{"compound": "Ba2MgAu3Bi4", "space_group": "P-4m2", "method": "r2SCAN+rVV10", "intensity reflection coefficient at 450 nm [%]": 50, "intensity reflection coefficient at 550 nm [%]": 46, "intensity reflection coefficient at 633 nm [%]": 48, "intensity reflection coefficient at 650 nm [%]": 48}
{"compound": "Ta2Mo", "space_group": "I4/mmm", "method": "r2SCAN", "intensity reflection coefficient at 450 nm [%]": 52, "intensity reflection coefficient at 550 nm [%]": 53, "intensity reflection coefficient at 633 nm [%]": 55, "intensity reflection coefficient at 650 nm [%]": 55}
{"compound": "SrIr2Al9", "space_group": "P6/mmm", "method": "r2SCAN", "intensity reflection coefficient at 450 nm [%]": 60, "intensity reflection coefficient at 550 nm [%]": 59, "intensity reflection coefficient at 633 nm [%]": 53, "intensity reflection coefficient at 650 nm [%]": 52}
{"compound": "Ba2AgZn3", "space_group": "Cm", "method": "r2SCAN", "intensity reflection coefficient at 450 nm [%]": 60, "intensity reflection coefficient at 550 nm [%]": 58, "intensity reflection coefficient at 633 nm [%]": 56, "intensity reflection coefficient at 650 nm [%]": 56}
{"compound": "Sr2Pt3AuSb4", "space_group": "P-4m2", "method": "r2SCAN", "intensity reflection coefficient at 450 nm [%]": 41, "intensity reflection coefficient at 550 nm [%]": 45, "intensity reflection coefficient at 633 nm [%]": 49, "intensity reflection coefficient at 650 nm [%]": 51}
{"compound": "LaRh2SbP", "space_group": "P4/nmm", "method": "r2SCAN", "intensity reflection coefficient at 450 nm [%]": 44, "intensity reflection coefficient at 550 nm [%]": 42, "intensity reflection coefficient at 633 nm [%]": 50, "intensity reflection coefficient at 650 nm [%]": 50}
{"compound": "Pd2AuSn4", "space_group": "R-3m", "method": "r2SCAN", "intensity reflection coefficient at 450 nm [%]": 69, "intensity reflection coefficient at 550 nm [%]": 67, "intensity reflection coefficient at 633 nm [%]": 61, "intensity reflection coefficient at 650 nm [%]": 60}
{"compound": "V8MoRu2", "space_group": "C2/m", "method": "r2SCAN", "intensity reflection coefficient at 450 nm [%]": 58, "intensity reflection coefficient at 550 nm [%]": 60, "intensity reflection coefficient at 633 nm [%]": 61, "intensity reflection coefficient at 650 nm [%]": 61}
{"compound": "MgPtIn", "space_group": "P-62m", "method": "r2SCAN", "intensity reflection coefficient at 450 nm [%]": 69, "intensity reflection coefficient at 550 nm [%]": 75, "intensity reflection coefficient at 633 nm [%]": 74, "intensity reflection coefficient at 650 nm [%]": 75}
{"compound": "Cu8In3Sn", "space_group": "P3m1", "method": "r2SCAN", "intensity reflection coefficient at 450 nm [%]": 70, "intensity reflection coefficient at 550 nm [%]": 72, "intensity reflection coefficient at 633 nm [%]": 76, "intensity reflection coefficient at 650 nm [%]": 77}
{"compound": "Y3Pt8Zn", "space_group": "R3m", "method": "r2SCAN", "intensity reflection coefficient at 450 nm [%]": 58, "intensity reflection coefficient at 550 nm [%]": 60, "intensity reflection coefficient at 633 nm [%]": 51, "intensity reflection coefficient at 650 nm [%]": 50}
{"compound": "Ta6C3N", "space_group": "R3", "method": "r2SCAN", "intensity reflection coefficient at 450 nm [%]": 48, "intensity reflection coefficient at 550 nm [%]": 53, "intensity reflection coefficient at 633 nm [%]": 53, "intensity reflection coefficient at 650 nm [%]": 54}
{"compound": "Mg3Rh2", "space_group": "I4/mmm", "method": "r2SCAN", "intensity reflection coefficient at 450 nm [%]": 51, "intensity reflection coefficient at 550 nm [%]": 54, "intensity reflection coefficient at 633 nm [%]": 56, "intensity reflection coefficient at 650 nm [%]": 58}
{"compound": "RhBiSb", "space_group": "P2_1/c", "method": "r2SCAN", "intensity reflection coefficient at 450 nm [%]": 58, "intensity reflection coefficient at 550 nm [%]": 55, "intensity reflection coefficient at 633 nm [%]": 53, "intensity reflection coefficient at 650 nm [%]": 52}
{"compound": "Hf2NiP2", "space_group": "P6_3/mmc", "method": "r2SCAN", "intensity reflection coefficient at 450 nm [%]": 52, "intensity reflection coefficient at 550 nm [%]": 53, "intensity reflection coefficient at 633 nm [%]": 51, "intensity reflection coefficient at 650 nm [%]": 52}
{"compound": "TiVSi", "space_group": "Pnma", "method": "r2SCAN", "intensity reflection coefficient at 450 nm [%]": 49, "intensity reflection coefficient at 550 nm [%]": 50, "intensity reflection coefficient at 633 nm [%]": 53, "intensity reflection coefficient at 650 nm [%]": 53}
{"compound": "La3CuAg2", "space_group": "Cmmm", "method": "r2SCAN", "intensity reflection coefficient at 450 nm [%]": 47, "intensity reflection coefficient at 550 nm [%]": 51, "intensity reflection coefficient at 633 nm [%]": 53, "intensity reflection coefficient at 650 nm [%]": 55}
{"compound": "Na2PtBr5", "space_group": "Cmcm", "method": "r2SCAN+rVV10", "intensity reflection coefficient at 450 nm [%]": 17, "intensity reflection coefficient at 550 nm [%]": 31, "intensity reflection coefficient at 633 nm [%]": 36, "intensity reflection coefficient at 650 nm [%]": 37}
{"compound": "YAgO", "space_group": "P4/nmm", "method": "r2SCAN", "intensity reflection coefficient at 450 nm [%]": 42, "intensity reflection coefficient at 550 nm [%]": 54, "intensity reflection coefficient at 633 nm [%]": 59, "intensity reflection coefficient at 650 nm [%]": 60}
{"compound": "LaAg3Au", "space_group": "P2_1/m", "method": "r2SCAN", "intensity reflection coefficient at 450 nm [%]": 50, "intensity reflection coefficient at 550 nm [%]": 56, "intensity reflection coefficient at 633 nm [%]": 63, "intensity reflection coefficient at 650 nm [%]": 64}
{"compound": "ZrCu4Al2", "space_group": "P21/m", "method": "r2SCAN", "intensity reflection coefficient at 450 nm [%]": 50, "intensity reflection coefficient at 550 nm [%]": 53, "intensity reflection coefficient at 633 nm [%]": 55, "intensity reflection coefficient at 650 nm [%]": 55}
{"compound": "Y3Ni7B2", "space_group": "P63/mmc", "method": "r2SCAN", "intensity reflection coefficient at 450 nm [%]": 53, "intensity reflection coefficient at 550 nm [%]": 53, "intensity reflection coefficient at 633 nm [%]": 58, "intensity reflection coefficient at 650 nm [%]": 59}
{"compound": "Rh2FeSi", "space_group": "I4/mmm", "method": "r2SCAN", "intensity reflection coefficient at 450 nm [%]": 56, "intensity reflection coefficient at 550 nm [%]": 52, "intensity reflection coefficient at 633 nm [%]": 48, "intensity reflection coefficient at 650 nm [%]": 48}
{"compound": "Ni7SnSb2", "space_group": "I4/mmm", "method": "r2SCAN", "intensity reflection coefficient at 450 nm [%]": 47, "intensity reflection coefficient at 550 nm [%]": 58, "intensity reflection coefficient at 633 nm [%]": 66, "intensity reflection coefficient at 650 nm [%]": 67}
{"compound": "YRhIrGa2", "space_group": "I-4m2", "method": "r2SCAN", "intensity reflection coefficient at 450 nm [%]": 48, "intensity reflection coefficient at 550 nm [%]": 55, "intensity reflection coefficient at 633 nm [%]": 52, "intensity reflection coefficient at 650 nm [%]": 52}
{"compound": "LaMg2SnGe", "space_group": "I4mm", "method": "r2SCAN", "intensity reflection coefficient at 450 nm [%]": 49, "intensity reflection coefficient at 550 nm [%]": 52, "intensity reflection coefficient at 633 nm [%]": 55, "intensity reflection coefficient at 650 nm [%]": 55}
{"compound": "Zr6NbIn5", "space_group": "Cmmm", "method": "r2SCAN", "intensity reflection coefficient at 450 nm [%]": 51, "intensity reflection coefficient at 550 nm [%]": 53, "intensity reflection coefficient at 633 nm [%]": 52, "intensity reflection coefficient at 650 nm [%]": 53}
{"compound": "Ca3In4Al2", "space_group": "C2/m", "method": "r2SCAN", "intensity reflection coefficient at 450 nm [%]": 57, "intensity reflection coefficient at 550 nm [%]": 61, "intensity reflection coefficient at 633 nm [%]": 61, "intensity reflection coefficient at 650 nm [%]": 61}
{"compound": "Mg6Ir5In", "space_group": "Cmmm", "method": "r2SCAN", "intensity reflection coefficient at 450 nm [%]": 56, "intensity reflection coefficient at 550 nm [%]": 65, "intensity reflection coefficient at 633 nm [%]": 66, "intensity reflection coefficient at 650 nm [%]": 66}
{"compound": "CuAl2", "space_group": "Pnma", "method": "r2SCAN", "intensity reflection coefficient at 450 nm [%]": 76, "intensity reflection coefficient at 550 nm [%]": 72, "intensity reflection coefficient at 633 nm [%]": 75, "intensity reflection coefficient at 650 nm [%]": 75}
{"compound": "Ta4BSe5", "space_group": "C2/m", "method": "r2SCAN", "intensity reflection coefficient at 450 nm [%]": 39, "intensity reflection coefficient at 550 nm [%]": 47, "intensity reflection coefficient at 633 nm [%]": 46, "intensity reflection coefficient at 650 nm [%]": 46}
{"compound": "CaAu2", "space_group": "Imma", "method": "r2SCAN", "intensity reflection coefficient at 450 nm [%]": 53, "intensity reflection coefficient at 550 nm [%]": 55, "intensity reflection coefficient at 633 nm [%]": 48, "intensity reflection coefficient at 650 nm [%]": 47}